Calculated properties

Task: estimate the TASK result for Si on Ga's site near the interface of amorphous Al2O3 on β-Ga2O3(-201) (2.3 Å into the β-Ga2O3 from interface 1) (remark: one site in one model; shallow levels aren't counted).
Answer: stable charge across the gap of β-Ga2O3 1 e